Calculated properties

- Pt-Sn compound Pt2Sn3 (P6_3/mmc, no. 194), vanadium-on-Sn substitution (6-fold site), x_V = 5.56%: HISS density of states within about 0.4 eV of the Fermi energy 0.256 states/eV per atom, spin polarization P close to the Fermi level 2.45 %, net spin magnetisation per cell 2.859 μ_B, maximum spin magnetic moment on a single atom 2.745 μ_B
- Ti4ZnGa11 (P4mm), Hf substituting for Ti (site 2 of 4), 25% Hf: r²SCAN density of states within about 0.4 eV of the Fermi energy 0.271 states/eV per atom
- Sc8As4S3 (C2/m, no. 12): HSE density of states within about 0.4 eV of the Fermi energy 0.335 states/eV per atom
- Pd-Al compound PdAl2 (Fm-3m, no. 225), Pt-on-Pd substitution, x_Pt = 25%: GGA-PBEsol (remark: doubtful) density of states within about 0.4 eV of the Fermi energy 0.339 states/eV per atom
- TiPdNiAl (F-43m), neutral Ti vacancy, 32-atom cell: LDA density of states within about 0.4 eV of the Fermi energy 0.703 states/eV per atom
- Ta2MoWSi2C6 (Cm, no. 8): GGA-PBEsol density of states within about 0.4 eV of the Fermi energy 0.403 states/eV per atom, Hill-averaged shear modulus GH 76.54 GPa, VRH Young's modulus 205.9 GPa, ω_max(Γ) of the simulation cell 746.8 cm^-1, alloy formation enthalpy from the P3m1 parent compounds TaMoSiC3 and TaWSiC3 -1.851 meV per atom, VRH Poisson's ratio 0.345
- IrCoNi4Al6 (I4mm), neutral Ni-on-Al antisite (next to 6 Al, 2 Co, 2 Ir and 4 Ni), 24-atom cell: r²SCAN density of states within about 0.4 eV of the Fermi energy 0.575 states/eV per atom
- La-Ir-Al compound LaIrAl3 (I4mm, no. 107): HISS density of states within about 0.4 eV of the Fermi energy 0.474 states/eV per atom
- Mn2FeInN (manganese iron indium nitride) (P4/mmm, no. 123), neutral Mn vacancy, 30 atoms per supercell: GGA-PBEsol (remark: doubtful: it relaxed to a cell whose proportions differ from the given one's by over 8%) density of states within about 0.4 eV of the Fermi energy 0.892 states/eV per atom, spin polarization P close to the Fermi level -12.98 %, net spin magnetisation per cell 17.43 μ_B, maximum spin magnetic moment on a single atom 1.659 μ_B
- Ti-Ta-Mo-Ru compound TiTaMoRu (F-43m, no. 216), Hf-on-Ta substitution, site fraction 1/8: HSE density of states within about 0.4 eV of the Fermi energy 0.625 states/eV per atom
- Co7Pd4Ni5 (Pmm2): r²SCAN density of states within about 0.4 eV of the Fermi energy 0.993 states/eV per atom, spin polarization P close to the Fermi level -72.36 %, maximum spin magnetic moment on a single atom 2.120 μ_B
- Y-Ru-Al compound Y3Ru2Al9 (Immm, no. 71), neutral Al vacancy (10-fold site), 42 atoms per supercell: BEEF-vdW density of states within about 0.4 eV of the Fermi energy 0.484 states/eV per atom
- V-Rh-In compound V2Rh2In (I4/mmm, no. 139): OFR2 (remark: doubtful: the average over energy may be far from the value at the Fermi level itself, and can even change the other way) density of states within about 0.4 eV of the Fermi energy 0.789 states/eV per atom
- Sn4S3SeTe4 (P3m1, no. 156), Al-on-Sn substitution (site 1 of 4), site fraction 1/12: HSE12s density of states within about 0.4 eV of the Fermi energy 0.218 states/eV per atom
- Fe3Ge (Pm-3m), Re substituting for Fe, 1 in 24: optB86b-vdW density of states within about 0.4 eV of the Fermi energy 0.892 states/eV per atom, spin polarization P close to the Fermi level -48.47 %, net spin magnetisation per cell 51.75 μ_B, maximum spin magnetic moment on a single atom 2.343 μ_B
- Sc-In-Al compound Sc6InAl5 (C2/m, no. 12), Ga-on-Al substitution (site 3 of 3), site fraction 1/10: LDA density of states within about 0.4 eV of the Fermi energy 0.585 states/eV per atom
- Y2Co3AlGe4 (yttrium cobalt aluminum germanide) (P-4m2, no. 115), neutral Ge-on-Co antisite defect (5-fold site), 30 atoms per supercell: GGA-PBEsol density of states within about 0.4 eV of the Fermi energy 0.551 states/eV per atom, net spin magnetisation per cell 0.000 μ_B, maximum spin magnetic moment on a single atom 0.000 μ_B
- La-Rh-Bi compound La2RhBi4 (P-4m2, no. 115), neutral Bi vacancy (site 3 of 3), 28 atoms per supercell: GGA-PBEsol density of states within about 0.4 eV of the Fermi energy 0.711 states/eV per atom
- Sn5Ge5Si2 (Pm, no. 6): r2SCAN+SOC density of states within about 0.4 eV of the Fermi energy 0.045 states/eV per atom
- InBi (indium bismuthide) (P4/nmm, no. 129), Co-on-In substitution, site fraction 1/16: r²SCAN (remark: doubtful: it relaxed to a cell whose proportions differ from the given one's by over 8%) density of states within about 0.4 eV of the Fermi energy 0.409 states/eV per atom
- Pt-Au compound Pt4Au5 (I4/mmm, no. 139), neutral Au vacancy (next to 6 Au and 6 Pt), 27 atoms per supercell: HSE density of states within about 0.4 eV of the Fermi energy 0.587 states/eV per atom
- Sr-Ca-Zn compound SrCa2Zn2 (C2/m, no. 12), La-on-Sr substitution, site fraction 1/5: HISS density of states within about 0.4 eV of the Fermi energy 0.670 states/eV per atom
- Ba3Zn4Ge2 (barium zinc germanide) (C2/m, no. 12): LDA density of states within about 0.4 eV of the Fermi energy 0.620 states/eV per atom
- Ta-Ir compound TaIr (Pmma, no. 51): mBEEF density of states within about 0.4 eV of the Fermi energy 0.742 states/eV per atom